First-principles data

Formula, System, Functional, Remark, "Core-level Mg 2p3/2 binding energy (from the vacuum level of the adsorbate-free surface, calibrated to one measured line) [eV]"
hydroxylated MgO(111) surface with 13.1 bridging OH groups per nm², "Mg atom (in HMgO; bonded to O, and to 3 O of the surface) of the adsorbed product of the step O-Mg(C5H5)* + H2O → O-Mg(OH)* + CpH (earlier: MgCp2 binds at O-H and loses Cp as CpH), coverage 1.09 per nm²", PBEsol ΔSCF on r²SCAN+rVV10 geometries, "its lab check passed, but had no case like this; its calibration, in a metal, may not carry over; the product may have lower forms", 52.24